Simulation summary

- α-cristobalite SiO2(101) slab with single (Q3) silanols at a coverage of 4.9 nm⁻², Cl atom (in BCl3HHfO2; bonded to Hf; one of 3 alike) of the adsorbed product of the step B-O-H* + HfCl4 → B-O-HfCl3* + HCl (earlier: BCl3 binds at O-H and loses Cl as HCl, then H2O replaces the grafted group's Cl with OH, releasing HCl (twice)), coverage 0.61 per nm²: r2SCAN+rVV10 (remark: the product may have lower forms) bond length Cl-Hf 2.32 Å, height above the adsorbate-free surface's top heavy atom 4.3 Å